First-principles data

## Sn6P3Se4S2 (C2/m)
DFT-LDA results
calculated band-gap energy: 0.0 eV

## Zr3ReAl3Si2 (P-62m)
PBEsol+SOC results
calculated band-gap energy: 0.0 eV